| Formula | Theory | Remark | Result |
|---|---|---|---|
| surface reaction CH3CHO_ads → CH3CO_ads + H_ads on single-crystal Rh(111) | harmonic transition-state theory on optB88-vdW//rev-vdW-DF2 | the same calculation in rev-vdW-DF2 missed its lab check on barriers; the saddle is mainly another motion than the bond's breaking | 200 °C forward rate constant, log10(k/s⁻¹) 11.4; 300 °C forward rate constant, log10(k/s⁻¹) 11.8; 400 °C forward rate constant, log10(k/s⁻¹) 12.1; log10 of the backward rate constant in site⁻¹ s⁻¹ at 300 °C and unit coverages 4.7; log10 of the reaction probability per gas-surface collision at 300 °C 0.0 |
| surface reaction AlF3_ads → AlF2_ads + F_ads on single-crystal Mo(321) | harmonic transition-state theory on optB88-vdW//rev-vdW-DF2 | the same calculation in rev-vdW-DF2 missed its lab check on barriers | 200 °C forward rate constant, log10(k/s⁻¹) 9.3; 300 °C forward rate constant, log10(k/s⁻¹) 9.9; 400 °C forward rate constant, log10(k/s⁻¹) 10.4; log10 of the backward rate constant in site⁻¹ s⁻¹ at 300 °C and unit coverages 8.3; log10 of the reaction probability per gas-surface collision at 300 °C 0.0 |
| splitting of adsorbed C2 into 2 adsorbed carbon atoms on the (211) surface of iridium | harmonic transition-state theory on optB88-vdW//rev-vdW-DF2 | the same calculation in rev-vdW-DF2 missed its lab check on barriers | 200 °C forward rate constant, log10(k/s⁻¹) -1.9; 300 °C forward rate constant, log10(k/s⁻¹) 0.7; 400 °C forward rate constant, log10(k/s⁻¹) 2.6; log10 of the backward rate constant in site⁻¹ s⁻¹ at 300 °C and unit coverages 1.1 |
| surface reaction CCOH_ads → CCO_ads + H_ads on single-crystal Ru(0001) | harmonic transition-state theory on optB88-vdW//rev-vdW-DF2 | the same calculation in rev-vdW-DF2 missed its lab check on barriers | 200 °C forward rate constant, log10(k/s⁻¹) 4.1; 300 °C forward rate constant, log10(k/s⁻¹) 5.7; 400 °C forward rate constant, log10(k/s⁻¹) 6.9; log10 of the backward rate constant in site⁻¹ s⁻¹ at 300 °C and unit coverages -2.2 |
| the reaction CCHCHC* → 2 CHC* on Al/Ni-terminated NiAl(110) | harmonic transition-state theory on rev-vdW-DF2 | this method missed its lab check on barriers | 200 °C forward rate constant, log10(k/s⁻¹) -1.5; 300 °C forward rate constant, log10(k/s⁻¹) 1.1; 400 °C forward rate constant, log10(k/s⁻¹) 2.8; log10 of the backward rate constant in site⁻¹ s⁻¹ at 300 °C and unit coverages 3.6 |